Simulation summary

1. AgSc2AsSe2 (space group I-4m2): r²SCAN elastic Debye temperature 156.5 K
2. hcp Sn: MACE-MPA-0 (machine-learned potential) elastic Debye temperature 90.61 K; vs experiment: Sn (metallic, I41/amd): Debye temperature 200 K